Computed values

When ZnTaHfB6 in P6mm is calculated with a learned potential, on a structure that the potential relaxed and DFT didn't, the volume by a learned potential, on a structure that it relaxed and DFT didn't is 9.46 Å³ per atom, the formation energy by a learned potential, on a structure that it relaxed and DFT didn't is -0.480 eV per atom and the energy above rivals by a learned potential, on a structure that it relaxed and DFT didn't is 130 meV per atom.
We ran DFT-HSE06 on AgCs2SbSe4 in Fddd and found that its computed least direct gap is 1.86 eV and its computed band gap with spin-orbit coupling is 1.83 eV.
We ran Meep, on r2SCAN with the gap of G₀W₀@r2SCAN on LaAgSe2 in P21/c (gap: G0W0, wavelength: 248, period: 100, width: 30, height: 150) and found that its wire-grid extinction ratio at 248 nm is 43.6 dB and its wire-grid transmittance at 248 nm is 42 %.
We ran DFT-HSE06 on VP4 in C2/c and found that its computed least direct gap is 1.26 eV.
We ran strained cells' levels (r2SCAN, without spin-orbit coupling) on Sn5TeS4 in Cmc21 (temperature: 600, bands: hse06, carriers: holes, doping: 19) and found that its holes' deformation potential is 2.5 eV.
We ran r2SCAN+rVV10 on the (113) surface of BiTeSe3 in P21/m and found that its work function is 4.40 eV.
When a CrCs2Te2(110) slab in Ibam is calculated with DFT-r2SCAN, the surface energy is 0.15 J/m2.
We ran DFT-r2SCAN on Cu3Sc2Sb3 in Imm2 and found that its density is 6.27 g/cm³, its energy above competing phases is -6 meV/atom, its cohesive energy is 3.99 eV/atom and its states at Fermi level is 0.09 per eV per atom.
We ran DFT-r2SCAN on WSrO4 in I41/amd and found that its magnetic moment is 0.00 μB/atom.
We ran DFT-r2SCAN on Ti5HfN6 in C2/m and found that its formation energy is -1.92 eV/atom.
When a Zn3HgPt4(103) slab in P4/mmm is calculated with DFT-r2SCAN, the work function is 4.85 eV.
We ran DFT-HSE06 on Ag6PbSnGe6Si2P12 in Cm and found that its computed band gap is 0.70 eV.
We ran HSEsol on Mg7LiRbTe6Se2 in P3m1 and found that its volume is 37.8 Å³/atom.
We ran DFT-r2SCAN on LiK3Te in P-6m2 and found that its bulk modulus is 8 GPa.
We ran DFT-r2SCAN on Be2Rh in I4/mmm and found that its shear modulus is 113 GPa and its Young's modulus is 282 GPa.
When Ir4Zn3Al in Im-3m (spin-orbit: if heavy) is calculated with the Boltzmann equation for a metal (on r2SCAN's electron-phonon coupling, with PBEsol's spin-orbit correction), the phonon-limited resistivity at 300 K is 7.14 μΩ cm, the phonon-limited resistivity at 300 K along the best direction in r2SCAN, with any correction for spin-orbit coupling is 7.14 μΩ cm, the ratio of the highest to the lowest resistivity by direction in r2SCAN, with any correction for spin-orbit coupling is 1.00, the mean free path of electrons at 300 K in r2SCAN, with any correction for spin-orbit coupling is 13.4 nm, the Drude lifetime of the electrons at 300 K in r2SCAN, with any correction for spin-orbit coupling is 16.5 fs and the resistivity at 300 K of a square wire 8 nm wide in r2SCAN, with any correction for spin-orbit coupling is 17.6 μΩ cm.